Computed values

## La$_{2}$IrCu (space group No. 11)
DFT-r2SCAN results
λ$_{dip}$ (reflectance): 420 nm
reflectance at the local minimum of the reflection spectrum: 47 %

## BaZn2Ga3 (space group P6/mmm)
DFT-r2SCAN results
λ$_{dip}$ (reflectance): 580 nm
reflectance at the local minimum of the reflection spectrum: 61 %

## ScAu (space group No. 11)
DFT-r2SCAN results
λ$_{dip}$ (reflectance): 430 nm
reflectance at the local minimum of the reflection spectrum: 37 %

## La$_{4}$CSe$_{2}$S (space group No. 10)
r2SCAN+rVV10 results
λ$_{dip}$ (reflectance): 540 nm
reflectance at the local minimum of the reflection spectrum: 16 %

## V$_{2}$MoO$_{6}$ (space group No. 136)
r2SCAN+U results
λ$_{dip}$ (reflectance): 610 nm
reflectance at the local minimum of the reflection spectrum: 13 %

## Mg$_{2}$GaAl$_{2}$ (space group No. 65)
DFT-r2SCAN results
λ$_{dip}$ (reflectance): 580 nm
reflectance at the local minimum of the reflection spectrum: 81 %

## Li$_{2}$V$_{6}$O$_{13}$ (space group No. 12)
r2SCAN+U results
λ$_{dip}$ (reflectance): 520 nm
reflectance at the local minimum of the reflection spectrum: 14 %

## Y$_{5}$Te$_{6}$ (space group No. 12)
r2SCAN+rVV10 results
λ$_{dip}$ (reflectance): 720 nm
reflectance at the local minimum of the reflection spectrum: 6 %

## Ag$_{12}$GaSn$_{3}$ (space group No. 123)
DFT-r2SCAN results
λ$_{dip}$ (reflectance): 480 nm
reflectance at the local minimum of the reflection spectrum: 55 %

## Sc$_{3}$HfGeSi$_{7}$ (space group No. 25)
DFT-r2SCAN results
λ$_{dip}$ (reflectance): 460 nm
reflectance at the local minimum of the reflection spectrum: 48 %

## Ti$_{6}$MnSe$_{2}$ (space group No. 189)
DFT-r2SCAN results
λ$_{dip}$ (reflectance): 480 nm
reflectance at the local minimum of the reflection spectrum: 50 %

## LaZn$_{2}$Al$_{4}$ (space group No. 65)
DFT-r2SCAN results
λ$_{dip}$ (reflectance): 390 nm
reflectance at the local minimum of the reflection spectrum: 67 %

## Cu2SnTe4 (space group I-42m)
r2SCAN+rVV10 results
λ$_{dip}$ (reflectance): 580 nm
reflectance at the local minimum of the reflection spectrum: 20 %

## DyAlGe (space group Cmcm)
DFT-r2SCAN results
λ$_{dip}$ (reflectance): 520 nm
reflectance at the local minimum of the reflection spectrum: 51 %

## MgZrAuIn (space group No. 47)
DFT-r2SCAN results
λ$_{dip}$ (reflectance): 470 nm
reflectance at the local minimum of the reflection spectrum: 39 %

## TaZnGaAl (space group No. 119)
DFT-r2SCAN results
λ$_{dip}$ (reflectance): 740 nm
reflectance at the local minimum of the reflection spectrum: 40 %

## Sc3NiAl3Ge2 (space group P-62m)
DFT-r2SCAN results
λ$_{dip}$ (reflectance): 400 nm
reflectance at the local minimum of the reflection spectrum: 46 %

## SrCaSn$_{2}$ (space group No. 26)
DFT-r2SCAN results
λ$_{dip}$ (reflectance): 460 nm
reflectance at the local minimum of the reflection spectrum: 42 %

## Ca$_{2}$Mg$_{5}$P$_{3}$N$_{2}$ (space group No. 139)
DFT-r2SCAN results
λ$_{dip}$ (reflectance): 750 nm
reflectance at the local minimum of the reflection spectrum: 9 %

## ScMgZn$_{10}$ (space group No. 47)
DFT-r2SCAN results
λ$_{dip}$ (reflectance): 650 nm
reflectance at the local minimum of the reflection spectrum: 59 %

## TaNbMoCr (space group No. 216)
DFT-r2SCAN results
λ$_{dip}$ (reflectance): 600 nm
reflectance at the local minimum of the reflection spectrum: 54 %

## NiAgZn$_{2}$ (space group No. 166)
DFT-r2SCAN results
λ$_{dip}$ (reflectance): 540 nm
reflectance at the local minimum of the reflection spectrum: 51 %

## Sc3CuAl3Si2 (space group P-62m)
DFT-r2SCAN results
λ$_{dip}$ (reflectance): 490 nm
reflectance at the local minimum of the reflection spectrum: 50 %

## Mg$_{4}$Ag$_{3}$Au (space group No. 166)
DFT-r2SCAN results
λ$_{dip}$ (reflectance): 660 nm
reflectance at the local minimum of the reflection spectrum: 70 %